Simulation summary

With PET-OMat-S (machine-learned potential), we obtain for LaZn₂SnAs (P4/nmm) an elastic constant C44 of 9.96 GPa and a Poisson's ratio (Hill average) of 0.442.
With PET-OMat-S+D3(BJ) (machine-learned potential), we obtain for HfTiS4 (P3m1) an elastic constant C44 of 8.95 GPa and a Poisson's ratio (Hill average) of 0.257.
Calculations on ordered InSe₀.₇₅S₀.₂₅ (R3m) with PET-OMat-S+D3(BJ) (machine-learned potential) yield an elastic constant C44 of 6.53 GPa and a Poisson's ratio (Hill average) of 0.286.
Calculations on MnHgS₂ (P4̄m2) with PBE (remark: not the ground state) yield an elastic constant C44 of 22.61 GPa and a largest spin moment on one atom of 4.115 μB.